First-principles data

Si substituting for Sb in AsSbSe3 (Pnma) (1 in 8) was studied in HSE06@PBE, where its total spin moment ms of the cell equals 0.996 Bohr magnetons and its highest spin magnetic moment among all atomic sites equals 0.168 Bohr magnetons. Within DFT-PBE, a neutral Ga vacancy (site 2 of 2) in CaGa4O7 (C2/c) (24-atom cell) is found to have a total spin moment ms of the cell of 3 Bohr magnetons and a highest spin magnetic moment among all atomic sites of 0.645 Bohr magnetons. Within DFT-PBEsol, N substituting for O (site 5 of 5) in SiO2 (C2) (6.25% N) is found to have a total spin moment ms of the cell of 1 Bohr magnetons and a highest spin magnetic moment among all atomic sites of 0.501 Bohr magnetons. Within r²SCAN+rVV10, N_O (site 3 of 3) in beta-lithium arsenate (on 1 of 16 sublattice sites) is found to have a total spin moment ms of the cell of 1 Bohr magnetons and a highest spin magnetic moment among all atomic sites of 0.573 Bohr magnetons. Te substituting for Br in a sheet of Ge2PBr (1 in 8) was studied in DFT-PBEsol (remark: doubtful: the moment doesn't fit the electron count, so bands are partly filled on this k-mesh), where its total spin moment ms of the cell equals 0.761 Bohr magnetons and its highest spin magnetic moment among all atomic sites equals 0.076 Bohr magnetons. As_S in ordered CsNaTe0.5S0.5 (P4mm) (on 1 of 4 sublattice sites) was studied in DFT-PBE, where its total spin moment ms of the cell equals 1 Bohr magnetons and its highest spin magnetic moment among all atomic sites equals 0.257 Bohr magnetons. Al substituting for Sn (site 2 of 3) in Ge2Sn3SiN8 (Pm) (1 in 6) was studied in revPBE (remark: doubtful: the moment doesn't fit the electron count, so bands are partly filled on this k-mesh), where its total spin moment ms of the cell equals 0.755 Bohr magnetons and its highest spin magnetic moment among all atomic sites equals 0.189 Bohr magnetons. A neutral Al interstitial in Al2GaP3 (P3m1) (24-atom cell) was studied in rSCAN (remark: doubtful), where its total spin moment ms of the cell equals 0.462 Bohr magnetons and its highest spin magnetic moment among all atomic sites equals 0.034 Bohr magnetons. Within DFT-PBEsol, Va_P^{0} in boron subphosphide (R-3m) (28-atom supercell) is found to have a total spin moment ms of the cell of 0.903 Bohr magnetons and a highest spin magnetic moment among all atomic sites of 0.217 Bohr magnetons. Within DFT (r2SCAN), Va_In^{0} (site 2 of 2) in ordered In0.4Ga0.2Al0.4P (Cm) (30-atom supercell) (remark: doubtful: the moment doesn't fit the electron count, so bands are partly filled on this k-mesh) is found to have a total spin moment ms of the cell of 1.132 Bohr magnetons and a highest spin magnetic moment among all atomic sites of 0.331 Bohr magnetons. N_Se in ZnNa2Se2 (Ibam) (x_N = 25%) was studied in revPBE, where its total spin moment ms of the cell equals 1 Bohr magnetons and its highest spin magnetic moment among all atomic sites equals 0.667 Bohr magnetons. Within PBEsol+D3(BJ), Va_Mg^{0} (site 5 of 6) in Mg6S3SeTe2 (Pmm2) (24-atom supercell) (remark: doubtful: the moment doesn't fit the electron count, so bands are partly filled on this k-mesh) is found to have a total spin moment ms of the cell of 0.864 Bohr magnetons and a highest spin magnetic moment among all atomic sites of 0.180 Bohr magnetons. Within r²SCANh, P_Se in bismuth oxyselenide (I4/mmm) (on 1 of 5 sublattice sites) (remark: doubtful) is found to have a total spin moment ms of the cell of 1 Bohr magnetons. Within DFT-PBE, Va_Hf^{0} (site 1 of 2) in ordered Hf0.75Zr0.25O2 (Pmm2) (24-atom supercell) is found to have a total spin moment ms of the cell of 2 Bohr magnetons and a highest spin magnetic moment among all atomic sites of 0.846 Bohr magnetons. Within vdW-DF-cx, Fe_Si (site 1 of 2) in ordered Ge0.25Si0.75O2 (Immm) (on 1 of 9 sublattice sites) is found to have a total spin moment ms of the cell of 2 Bohr magnetons and a highest spin magnetic moment among all atomic sites of 1.536 Bohr magnetons. Fe_Mo (next to 6 Te) in ordered MoSe0.5Te1.5 (P3m1) (biaxial ε∥ = -2.25% on (0001), doping level 1/8) was studied in rev-vdW-DF2 (remark: doubtful), where its total spin moment ms of the cell equals 2.004 Bohr magnetons.